amorphous SiO<sub>2</sub> film surface with an areal OH density of 4.1/nm², reaction O-H* + Ru(cymene)(chd) → O-Ru(cymene)(chd·H)* (Ru(cymene)(chd) = (1,3-cyclohexadiene)(p-cymene)ruthenium) at a full inhibitor layer of (dimethylamino)trimethylsilane (bound by SiMe3(NMe2) + H* → SiC3H9* + C2H7N; 2.8 per nm²), less one molecule per cell,, 1.45 nm² surface unit cell, gas-phase pressure of 10 Pa / transition-state theory on rev-vdW-DF2//r2SCAN+rVV10 (remark: not checked against measurements; an unconfirmed saddle; one patch of a glass that a learned potential made; the slab has a lower form; with estimated vibrations) / Arrhenius activation energy of the reaction from the adsorbed state (250 °C) 1.35 eV / log10 of the rate constant of the reaction from the adsorbed state in s⁻¹ (250 °C) -1.1 / log10 of the reverse rate constant in s⁻¹ (250 °C) 9.8 / log10 of the forward rate per site in s⁻¹, ignoring the reverse reaction (250 °C) -9.4